Computed values

With PBEsol, we obtain for LiInO2 (I41/amd) (+3.6% biaxial strain in the (001) plane, other dimensions held) a lowest optical phonon at the zone centre (negative if imaginary) of 122.8 cm⁻¹, a mean electronic relative permittivity of 4.599, a long-wavelength refractive index (mean over directions) of 2.145 and a birefringence (extraordinary less ordinary index) of -0.021.